Computed values

Crystal; System; Functional; Remark; C 1s BE (vs. E_vac of the adsorbate-free surface, one-point calibration to experiment) [eV]
am-SiO2 with a surface concentration of 4.1 Si-CH3 moieties per nm²; "C atom (in C3H6O; bonded to O and 2 C, and to C of the surface) of reacted acetone (turned into C4H9O (with CH3 from the slab, on Si)), coverage 0.69 per nm²"; PBEsol ΔSCF on r2SCAN+rVV10 geometries; "its lab check passed, but had no case like this; one small patch, and a learned potential made the glass; other products may be lower"; 291.96